Calculated properties

With r2SCAN molecular dynamics, we obtain for the recoil ejection of Ti from the surface of initially clean TiN(100) surface with O added to a coverage of 11.2 × 10¹⁴ cm⁻² (Ti given 23.52 eV along the outward surface normal, 1 Ti-N and 4 Ti-O bonds to the rest of the surface, Δz = 0.42 Å below the highest atom, 0.71 nm² cell, 0 K, single run) a kinetic energy of the titanium atom's motion normal to the surface at 5.61 fs into the trajectory of 21.84 eV, a kinetic energy of the titanium atom's motion normal to the surface at 11.52 fs into the trajectory of 19.07 eV, a kinetic energy of the titanium atom's motion normal to the surface at 16.82 fs into the trajectory of 15.85 eV, a kinetic energy of the titanium atom's motion normal to the surface at 24.06 fs into the trajectory of 11.18 eV, a kinetic energy of the titanium atom's motion normal to the surface at 32.76 fs into the trajectory of 7.48 eV and a kinetic energy of the titanium atom's motion normal to the surface at 41.44 fs into the trajectory of 5.47 eV.